* ordered In0.2Al0.8N [#82]: r2SCAN shear modulus G 112 GPa, Young's modulus E 281 GPa
* Sc31As10S30 [#1]: r2SCAN+rVV10 shear modulus G 51 GPa, Young's modulus E 125 GPa